## IrO2 (space group P42/mnm), dissolved Ru, rich limits set by the pure elements or spontaneous vacancies, ignoring other compounds
PBEsol on r²SCAN geometries results
remark: the same calculation in r2SCAN missed its lab check; this route is in doubt
equilibrium activation energy of diffusion by Ir vacancies, from its most stable site (Ir-rich): 7.46 eV
equilibrium activation energy of diffusion by Ir vacancies, from its most stable site (O-rich): 4.81 eV